Calculated properties

We ran r2SCAN on neutral antisite C on the Co sublattice (C_Co) in tetragonal LaCoC (space group P42/mmc) (pure-element reservoirs, 24-atom supercell) (remark: doubtful) and found that its E_form is -0.25 eV.
We ran MACE-MPA-0 (machine-learned potential) on a neutral Al monovacancy (V_Al) in tetragonal CaPtZnAl2 (space group I4mm) (pure-element reservoirs, 25-atom supercell) and found that its E_form is 1.61 eV.
When a neutral Te vacancy (next to 3 Mg and 1 Zn) in MgCdZn2Te4 (space group R3m) (32-atom cell, from the pure elements) is calculated with r2SCAN+D3(BJ) (remark: doubtful: it includes the strain energy of another functional's geometry), the E_form is 3.98 eV.
When a neutral Ge monovacancy (V_Ge) (site 3 of 3) in monoclinic Sn2Si6C5Ge3 (space group Pm) (pure-element reservoirs, 32-atom supercell) is calculated with HSE06 (remark: doubtful: it includes the strain energy of another functional's geometry), the E_form is 1.01 eV.
When a neutral Ba monovacancy (V_Ba) (site 3 of 3) in monoclinic Ba4Bi2O (space group P21/m) (pure-element reservoirs, 28-atom supercell) is calculated with PBEsol, the E_form is 3.27 eV.
When a neutral Cu monovacancy (V_Cu) (9-fold site) in hexagonal MgLaCu (space group P-62m) (pure-element reservoirs, 27-atom supercell) is calculated with PET-OMat-S (machine-learned potential), the E_form is 0.76 eV.
When a neutral Cs monovacancy (V_Cs) in monoclinic CsGaSe2 (space group C2/c) (pure-element reservoirs, 32-atom supercell) is calculated with r2SCAN+D3(BJ), the E_form is 4.24 eV.
We ran r2SCAN on a neutral Al monovacancy (V_Al) in orthorhombic Hf2Zr2Al3 (space group Cmmm) (pure-element reservoirs, 28-atom supercell) and found that its E_form is 3.10 eV.